[HSE06] β-distrontium silicate, Sr-site Hf (8-fold site), 1 of 8 replaced: calculated widest gap near the Fermi level = 4.747 eV, calculated gap between filled and empty levels = 1.089 eV, net spin moment of the cell = 2 μB